Simulation summary

WC gives CdZnTe2 [#156] a calculated smallest valence-to-conduction band gap at the same k-point of 0.591 eV. WC predicts that Zr3Ge3N8 [#146] has a calculated smallest valence-to-conduction band gap at the same k-point of 1.261 eV. PET-OMAD-S+D3(BJ) (machine-learned potential) gives zinc germanium nitride [#156] a lowest Γ-point phonon frequency excluding acoustic modes (imaginary reported as negative) of 117.6 cm⁻¹. DFT-PBEsol predicts that Hf4ZrN5 [#166] has an E_form of -1.98 eV/atom. PET-OMat-S (machine-learned potential) gives SnGeC3 [#8] a lowest Γ-point phonon frequency excluding acoustic modes (imaginary reported as negative) of -224.6 cm⁻¹. GFN1-xTB (tight binding) predicts that SnSi3C2Ge2 [#156] has a bulk elastic modulus of 99 GPa. DFT-PBE predicts that AlBN2 [P3m1] (remark: without LO-TO splitting) has a top zone-centre optical mode of 1004 cm⁻¹. rev-vdW-DF2 predicts that GaB5N3P3 [#187] (at 0.5 GPa) has a unit-cell edge length a of 3.031 angstrom, a c lattice constant of 19.62 angstrom, a density of 2.752 g/cm³, an average nearest-neighbor distance of 1.751 angstrom, a minimum distance from Ga to its nearest neighbors of 1.750 angstrom and a maximum distance from Ga to its first-shell neighbors of 1.750 angstrom. PET-OMat-S (machine-learned potential) gives AlInGa2Zn2O8 [#6] a mean atomic volume of 11.4 Å³/atom. GFN1-xTB (tight binding) gives Ga5P2As2Sb [#8] (+2% biaxial strain in the (001) plane) an energy difference ΔE with respect to the unstrained lattice of 6.051 meV per atom and an average in-plane normal stress (+ tensile, − compressive) of 1.957 GPa. DFT-PBE gives CuCrO2 [R-3m] (at 6 GPa) a unit-cell edge length a of 2.926 angstrom, a density of 5.658 g/cm³, an average nearest-neighbor distance of 1.822 angstrom and an average Cr-site bond length (2 nearest neighbors) of 1.743 angstrom. Experimentally, CuCrO2 (mcconnellite, R-3m) at ambient pressure has a = 2.968, c = 17.002 Å (powder, electric kiln fired, XRD). DFT-PBEsol gives Co2Pt2GaGe [#187] a density of 13.40 g/cm³, an average nearest-neighbor distance of 2.490 angstrom, a unit-cell edge length a of 4.217 angstrom, a c lattice constant of 5.231 angstrom and an average Ga-site bond length (11 nearest neighbors) of 2.645 angstrom. DFT-r2SCAN gives HfMo2 [#227] (+1% uniaxial strain along [110], other dimensions held) an electronic density of states near the Fermi level (within about 0.2 eV) of 0.492 states/eV per atom, an energy difference ΔE with respect to the unstrained lattice of 1.590 meV per atom and a σ_uniaxial (tensile > 0) of 3.030 GPa. AM05 predicts that Ba2TiSnO6 [#123] (+2% biaxial strain in the (001) plane) has a mean atomic volume of 13.7 Å³/atom. DFT-PBE predicts that CsRbO [#216] (-0.5% biaxial strain in the (001) plane) has an average electron effective mass of 0.34 m0. DFT-PBE predicts that Hg2ZnS3 [#5] has a mean radius of the first coordination shell around the sulfur site of 2.385 angstrom.